near-interfacial V_O defect containing 2 added H atoms, a-Al₂O₃ on a-SiO₂, 5.2 Å into the amorphous Al2O3 from interface 1
functional: HISS
remark: one site in one model; includes a wider rearrangement of the stack; the same calculation in HSE06 missed its lab check
E_t − E_v (+2/0), a-Al₂O₃: 4.94 eV